## Ir(hfac)(CO)2 + HCl → IrH(hfac)Cl(CO)2 (gas phase, oxidative addition), hfac: hexafluoroacetylacetonate
ωB97X-D3(BJ) results
Hirshfeld (stockholder) charge of iridium in the product: 0.25 e